Computed values

an anti-aligned SnS2 bilayer in the AbC AcB registry (stacking listed bottom to top, anions in uppercase) was studied in rev-vdW-DF2 with spin-orbit coupling (remark: not checked against measurements), where its V_top − V_bottom (mean electrostatic potential at each layer's atoms) equals 19.3 mV. bilayer α-In2Se3 with AbBcA BaCcB stacking (tetrahedral sides facing away from each other) (ε_biaxial = -1%, registry given bottom first, anions in caps) was studied in rev-vdW-DF2 with spin-orbit coupling (remark: not checked against measurements; a layer's own planes slip at some shifts, so it may keep its form only by symmetry), where its V_top − V_bottom (mean electrostatic potential at each layer's atoms) equals 31.6 mV. Within HSE06 on r2SCAN+rVV10 geometries, 3R-type bilayer BN with stacking sequence Ab-Bc (ε_biaxial = -2%, registry given bottom first, anions in caps) (remark: not checked against measurements) is found to have a V_top − V_bottom (mean electrostatic potential at each layer's atoms) of 96.5 mV. an anti-aligned PtS2 bilayer in the AbC AcB registry (stacking listed bottom to top, anions in uppercase) was studied in HSE06 on r2SCAN+rVV10 geometries (remark: not checked against measurements), where its V_top − V_bottom (mean electrostatic potential at each layer's atoms) equals 86.8 mV.